Simulation summary

Crystal  Symmetry  Case  Theory  Remark  Result
tetragonal Ho5BTe4  I4, no. 79  -  r2SCAN  4f levels left out  theoretical bandgap energy 0.00 eV
monoclinic TiGeTe4  P2/m, no. 10  -  r2SCAN+D4  -  V/N 28.6 Å3/atom
zinc-blende GeSi  -  (110) slab  HSE06, as a correction to r2SCAN+rVV10  -  HSE06 ionization potential 5.13 eV; electron affinity χ of the lowest-energy surface calculated with HSE06 4.04 eV
Ge3Si  P-4m2  -  HSE06  -  ΔE_f 0.01 eV per atom